First-principles data

ZrPdGa2 [Cmcm] by r²SCAN => mean ε2 over 800–2500 nm (interband only, no Drude term) 24
Co3Hf2Zr [Cmmm] by r²SCAN => mean ε2 over 800–2500 nm (interband only, no Drude term) 18
BaIrRhZn [R3m] by r²SCAN => mean ε2 over 800–2500 nm (interband only, no Drude term) 18
Zr3Ni2RuGa3 [P-62m] by r²SCAN => mean ε2 over 800–2500 nm (interband only, no Drude term) 27